Computed values

At the DFT-r2SCAN level, a Ga atom (bonded to 4 O; 2.63 Å from the defect) at an O vacancy holding one H (charge +1; as H on metal; the missing O was bonded to 3 Ga; nearest metals Ga at 1.6 Å, Ga at 2.8 Å, Ga at 3.0 Å, Ga at 3.1 Å and Ga at 3.3 Å) in a-Ga2O3 (remark: not checked against measurements; a learned potential made the glass; without the cell's charged background, about 0.2 eV higher per unit of positive charge; with the core hole its sign may differ) shows a ΔE_B(Ga 1s, initial state) with respect to the pristine-film Ga average of -0.27 eV and a Ga 1s BE shift (initial state only, same atom, defective minus pristine) of -0.01 eV.

According to DFT-r2SCAN, a Ga atom (with a share of the trapped electrons; neighbours O at 1.88, 1.91, 2.04 and 2.12 Å; nearest metal In at 2.75 Å; 2.75 Å from the defect) at interstitial H (charge -1; as a hydroxyl; nearest metals Zn at 2.4 Å, Zn at 2.4 Å, Zn at 2.4 Å, Ga at 2.6 Å and In at 2.7 Å) in amorphous In-Ga-Zn oxide (In:Ga:Zn = 5:1:6) (remark: not checked against measurements; a learned potential made the glass; it may ionize in a larger cell; metals trap two of the electrons, and in HSE06 such forms are almost never as stable as charge +1; includes a lasting rearrangement of the glass; without the cell's charged background, about 0.2 eV higher per unit of positive charge; with the core hole its sign may differ) has a ΔE_B(Ga 1s, initial state) with respect to the pristine-film Ga average of -0.30 eV and a Ga 1s BE shift (initial state only, same atom, defective minus pristine) of 0.03 eV.

According to DFT-r2SCAN, a Ga atom (with a share of the trapped electrons; neighbours O at 1.91, 1.93 and 1.97 Å; nearest metal Zn at 2.56 Å; 3.16 Å from the defect) at interstitial H (charge -1; as a hydroxyl; nearest metals Ga at 2.4 Å, Ga at 2.6 Å, Zn at 2.7 Å, Ga at 2.8 Å and In at 3.0 Å) in amorphous In-Ga-Zn-O (In:Ga:Zn = 1:4:1) (remark: not checked against measurements; a learned potential made the glass; it may ionize in a larger cell; metals trap two of the electrons, and in HSE06 such forms are almost never as stable as charge +1; without the cell's charged background, about 0.2 eV higher per unit of positive charge; with the core hole its sign may differ) has a ΔE_B(Ga 1s, initial state) with respect to the pristine-film Ga average of -0.50 eV and a Ga 1s BE shift (initial state only, same atom, defective minus pristine) of -0.83 eV.

According to DFT-r2SCAN, a Ga atom (with a share of the trapped electrons; neighbours O at 1.87, 1.97 and 2.11 Å; nearest metal In at 2.64 Å; 1.78 Å from the defect) at an O vacancy (charge 0; the missing O was bonded to 2 In and 1 Ga; nearest metals In at 1.6 Å, Ga at 1.8 Å, In at 2.7 Å, Ga at 3.0 Å and Ga at 3.3 Å) in amorphous indium-gallium oxide (1:2 In:Ga) (remark: not checked against measurements; a learned potential made the glass; with the core hole its sign may differ) has a ΔE_B(Ga 1s, initial state) with respect to the pristine-film Ga average of 0.41 eV and a Ga 1s BE shift (initial state only, same atom, defective minus pristine) of 0.10 eV.

According to DFT-r2SCAN, a Ga atom (bonded to 5 O; 2.49 Å from the defect) at interstitial H (charge +1; as a hydroxyl; nearest metals Ga at 2.5 Å, In at 2.6 Å, In at 2.8 Å, In at 3.1 Å and In at 3.3 Å) in amorphous In-Ga-Zn-O (In:Ga:Zn = 3:2:1) (remark: not checked against measurements; a learned potential made the glass; without the cell's charged background, about 0.2 eV higher per unit of positive charge; with the core hole its sign may differ) has a ΔE_B(Ga 1s, initial state) with respect to the pristine-film Ga average of 0.17 eV and a Ga 1s BE shift (initial state only, same atom, defective minus pristine) of 0.28 eV.

At the DFT-r2SCAN level, a Ga atom (bonded to 4 O; 2.83 Å from the defect) at an O vacancy (charge +2; the missing O was bonded to 2 In and 1 Ga; nearest metals In at 1.7 Å, Ga at 2.1 Å, In at 2.5 Å, Ga at 2.8 Å and Zn at 3.0 Å) in amorphous In-Ga-Zn-O (In:Ga:Zn = 2:3:1) (remark: not checked against measurements; a learned potential made the glass; includes a lasting rearrangement of the glass; without the cell's charged background, about 0.2 eV higher per unit of positive charge; with the core hole its sign may differ) shows a ΔE_B(Ga 1s, initial state) with respect to the pristine-film Ga average of 0.05 eV and a Ga 1s BE shift (initial state only, same atom, defective minus pristine) of 0.11 eV.

At the DFT-r2SCAN level, a Ga atom (bonded to 5 O; 3.88 Å from the defect) at interstitial H (charge +1; as a hydroxyl; nearest metals Ga at 2.4 Å, Zn at 2.4 Å, Zn at 2.5 Å, Zn at 2.9 Å and Zn at 3.0 Å) in amorphous gallium-zinc oxide (1:2 Ga:Zn) (remark: not checked against measurements; a learned potential made the glass; includes a lasting rearrangement of the glass; without the cell's charged background, about 0.2 eV higher per unit of positive charge; with the core hole its sign may differ) shows a ΔE_B(Ga 1s, initial state) with respect to the pristine-film Ga average of 0.32 eV and a Ga 1s BE shift (initial state only, same atom, defective minus pristine) of 0.29 eV.

According to DFT-r2SCAN, a Ga atom (bonded to 4 O; 2.89 Å from the defect) at an O vacancy holding two H (charge 0; as two H on metals; the missing O was bonded to 2 In and 1 Ga; nearest metals In at 1.8 Å, In at 2.1 Å, Ga at 2.9 Å, In at 3.2 Å and In at 3.5 Å) in amorphous In-Ga-Zn-O (In:Ga:Zn = 10:1:1) (remark: not checked against measurements; a learned potential made the glass; with the core hole its sign may differ) has a ΔE_B(Ga 1s, initial state) with respect to the pristine-film Ga average of 0.33 eV and a Ga 1s BE shift (initial state only, same atom, defective minus pristine) of 0.28 eV.

According to DFT-r2SCAN, a Ga atom (bonded to 4 O; to 5 O without the defect; 2.95 Å from the defect) at an O vacancy with one H 4.2 Å away (charge -1; as H on metal; the missing O was bonded to 1 In and 2 Ga; the metals nearest to the vacant site are Zn at 1.7 Å, In at 1.8 Å, In at 2.3 Å, In at 2.4 Å and Ga at 3.5 Å) in amorphous In-Ga-Zn oxide (In:Ga:Zn = 4:1:1) (remark: not checked against measurements; a learned potential made the glass; metals trap two of the electrons, and in HSE06 such forms are almost never as stable as charge +1; without the cell's charged background, about 0.2 eV higher per unit of positive charge; with the core hole its sign may differ) has a ΔE_B(Ga 1s, initial state) with respect to the pristine-film Ga average of 0.25 eV and a Ga 1s BE shift (initial state only, same atom, defective minus pristine) of 0.13 eV.

At the DFT-r2SCAN level, a Ga atom (neighbours O at 1.82, 1.86 and 1.94 Å; H at 1.66 Å; nearest metal In at 3.16 Å; 1.66 Å from the defect) at an O vacancy holding one H (charge +1; as H on metal; the missing O was bonded to 2 In and 1 Ga; nearest metals Ga at 1.9 Å, In at 2.1 Å, In at 2.4 Å, Ga at 3.0 Å and In at 3.1 Å) in amorphous indium-gallium oxide (2:1 In:Ga) (remark: not checked against measurements; a learned potential made the glass; without the cell's charged background, about 0.2 eV higher per unit of positive charge; with the core hole its sign may differ) shows a ΔE_B(Ga 1s, initial state) with respect to the pristine-film Ga average of 0.55 eV and a Ga 1s BE shift (initial state only, same atom, defective minus pristine) of 0.51 eV.

At the DFT-r2SCAN level, a Ga atom (bonded to 4 O; 1.79 Å from the defect) at an O vacancy (charge +2; the missing O was bonded to 2 Ga and 1 Zn; nearest metals Ga at 1.8 Å, Zn at 2.5 Å, Ga at 2.6 Å, Ga at 2.7 Å and Ga at 3.4 Å) in amorphous Ga-Zn oxide (Ga:Zn = 1:1) (remark: not checked against measurements; a learned potential made the glass; includes a lasting rearrangement of the glass; without the cell's charged background, about 0.2 eV higher per unit of positive charge; with the core hole its sign may differ) shows a ΔE_B(Ga 1s, initial state) with respect to the pristine-film Ga average of 0.49 eV and a Ga 1s BE shift (initial state only, same atom, defective minus pristine) of 0.46 eV.

According to DFT-r2SCAN, a Ga atom (bonded to 4 O; 3.12 Å from the defect) at an O vacancy (charge 0; the missing O was bonded to 1 Ga and 2 Zn; nearest metals Ga at 1.5 Å, Zn at 1.5 Å, Zn at 1.8 Å, Ga at 3.1 Å and Zn at 3.2 Å) in amorphous gallium-zinc oxide (1:5 Ga:Zn) (remark: not checked against measurements; a learned potential made the glass; with the core hole its sign may differ) has a ΔE_B(Ga 1s, initial state) with respect to the pristine-film Ga average of 0.22 eV and a Ga 1s BE shift (initial state only, same atom, defective minus pristine) of 0.12 eV.